compound & case & method & remark & solute-induced increase in specific grain boundary resistance [fΩ m²] & areal resistance [fΩ m²] & electron reflection coefficient R (mean) [%] & G/A (Landauer) [×10¹⁵ S/m²] \\
\hline
Ta impurity in a Σ3(110) twist boundary of BCC Mo & sitting substitutionally on Mo positions, solute excess counted as 2.37 solute atoms per nm² & PBEsol + Landauer transport & the same calculation in r2SCAN missed its lab check on pure metals' clean boundaries; the solute hardly binds there; the solute's site lies off the boundary plane; may not be converged & 0.044 & 0.785 & 48.5 & 0.6174 \\